amorphous Al2O3 with 7.2 OH per nm², reaction MoCl5 → MoCl4* + Cl* at a full inhibitor layer of methanethiol (bound by MeSH + OH* → CH3S* + H2O; 4.5 per nm²), 1.11 nm² cell by optB88-vdW//r²SCAN+rVV10 (remark: not checked against measurements; from a constrained structure, not a true saddle; one patch of a glass that a learned potential made; the slab has a lower form) → energy of the transition state with respect to the separated reactants 0.50 eV, activation barrier from the adsorbed state 2.13 eV, ΔE$_{TS}$ = E$_{TS}$(with inhibitor) − E$_{TS}$(without inhibitor), best site on each surface 2.08 eV
bare Ru(0001) surface, reaction Hf(OtBu)4 → C16H35HfO4* + H* (by C-H scission; Hf(OtBu)4 = tetrakis(tert-butoxo)hafnium) at a full inhibitor layer of butylphosphonic acid (bound by BuPO3H2 → PC4H10O3* + ½ H2; 5.7 per nm²), less one molecule per cell,, cell footprint 1.57 nm² by r²SCAN+rVV10 (remark: not checked against measurements; from a constrained structure, not a true saddle; the reference layer relaxed to a lower form) → energy of the transition state with respect to the separated reactants 3.04 eV, activation barrier from the adsorbed state 3.92 eV, ΔE$_{TS}$ = E$_{TS}$(with inhibitor) − E$_{TS}$(without inhibitor), best site on each surface 5.36 eV
non-crystalline SiO$_{2}$ with 4.1 surface OH groups per square nanometer, reaction O-[C3H9Si]* + Hf(NO3)4 → O-Hf(NO3)3* + [C3H9Si]NO3 at a full inhibitor layer of (dimethylamino)trimethylsilane (bound by SiMe3(NMe2) + H* → SiC3H9* + C2H7N; 2.8 per nm²), cell footprint 1.45 nm² by HSE06-D3(BJ)//r²SCAN+rVV10 (remark: not checked against measurements; one patch of a glass that a learned potential made; the slab has a lower form) → energy of the transition state with respect to the separated reactants 1.67 eV, activation barrier from the adsorbed state 2.33 eV, energy of the adsorbed products relative to the separated reactants 0.85 eV, reaction energy from the separated reactants to the separated products 0.21 eV
non-crystalline TiO$_{2}$ with 4.1 surface OH groups per square nanometer, reaction O-H* + MoO2Cl2 → O-MoO2Cl* + HCl at a full inhibitor layer of ethanol (bound by EtOH + OH* → C2H5O* + H2O; 4.1 per nm²), less one molecule per cell,, cell footprint 1.46 nm² by rev-vdW-DF2//r²SCAN+rVV10 (remark: not checked against measurements; from a constrained structure, not a true saddle; one patch of a glass that a learned potential made; the products lie above the transition state) → energy of the transition state with respect to the separated reactants -0.08 eV, ΔE$_{TS}$ = E$_{TS}$(with inhibitor) − E$_{TS}$(without inhibitor), best site on each surface 0.54 eV